ordered Si₀.₅Ge₀.₅C (Cm, monoclinic) by DFT-PBEsol → average volume per atom 11.1 A^3/atom
Co2Pt2NiAl (P4mm), (110) surface, 7.6 Å film by DFT (LDA) (remark: doubtful) → near-EF spin polarization -49.35 %